First-principles data

Within HSE06 + SOC, Y3WB7 (Cmcm) is found to have an intrinsic electrical conductivity in the c direction divided by the relaxation time at 300 K of 34 ×10¹⁸ per Ω m s, an intrinsic electrical conductivity in the c direction divided by the relaxation time at 600 K of 41 ×10¹⁸ per Ω m s and an intrinsic electrical conductivity in the c direction divided by the relaxation time at 900 K of 49 ×10¹⁸ per Ω m s. ZnSnAs2 (zinc tin diarsenide) (No. 160) was studied in r²SCAN + SOC (remark: The undoped crystal's own electrons and holes change the coefficient by 10 μV/K or more up to 10¹⁹ per cm³ at 300 K, up to 10²⁰ at 600 K and up to 10²⁰ at 900 K, and the second set's often at heavier doping and lower temperature too. Those values, of which some even have their sign reversed, hang on the gap, and on giving electrons and holes the same relaxation time. r2SCAN usually makes a gap too narrow. HSE06 gives these bands a gap of 0.04 eV), where its undoped conductivity σ divided by scattering time τ at 300 K equals 1.1 ×10¹⁸ per Ω m s, its undoped conductivity σ divided by scattering time τ at 600 K equals 4.7 ×10¹⁸ per Ω m s and its undoped conductivity σ divided by scattering time τ at 900 K equals 10 ×10¹⁸ per Ω m s. AgAsS (Pnma) was studied in r²SCAN + SOC (remark: The undoped crystal's own electrons and holes change the coefficient by 10 μV/K or more up to 10¹⁸ per cm³ at 300 K, up to 10¹⁹ at 600 K and up to 10²⁰ at 900 K, and the second set's often at heavier doping and lower temperature too. Those values, of which some even have their sign reversed, hang on the gap, and on giving electrons and holes the same relaxation time. r2SCAN usually makes a gap too narrow. HSE06 gives these bands a gap of 0.60 eV), where its conductivity-to-relaxation-time ratio (undoped, a direction, 300 K) equals 0.062 ×10¹⁸ per Ω m s, its conductivity-to-relaxation-time ratio (undoped, a direction, 600 K) equals 0.49 ×10¹⁸ per Ω m s, its conductivity-to-relaxation-time ratio (undoped, a direction, 900 K) equals 1.4 ×10¹⁸ per Ω m s, its undoped conductivity σ along lattice vector b divided by scattering time τ at 300 K equals 0.57 ×10¹⁸ per Ω m s, its undoped conductivity σ along lattice vector b divided by scattering time τ at 600 K equals 4.2 ×10¹⁸ per Ω m s and its undoped conductivity σ along lattice vector b divided by scattering time τ at 900 K equals 10 ×10¹⁸ per Ω m s. Within r²SCAN + SOC, CuBi5S8 (No. 5) (remark: The undoped crystal's own electrons and holes change the coefficient by 10 μV/K or more up to 10²⁰ per cm³ at 300 K, up to 10²⁰ at 600 K and up to 10²¹ at 900 K, and the second set's often at heavier doping and lower temperature too. Those values, of which some even have their sign reversed, hang on the overlap, and on giving electrons and holes the same relaxation time. r2SCAN can close a real gap. HSE06 gives these bands a gap of 0.32 eV) is found to have an intrinsic σ/τ along the most conductive axis at 300 K of 3.5 ×10¹⁸ per Ω m s, an intrinsic σ/τ along the most conductive axis at 600 K of 8.6 ×10¹⁸ per Ω m s, an intrinsic σ/τ along the most conductive axis at 900 K of 14 ×10¹⁸ per Ω m s, a σ/τ (no doping, second principal direction, T = 300 K) of 2.5 ×10¹⁸ per Ω m s, a σ/τ (no doping, second principal direction, T = 600 K) of 5.6 ×10¹⁸ per Ω m s and a σ/τ (no doping, second principal direction, T = 900 K) of 8.5 ×10¹⁸ per Ω m s.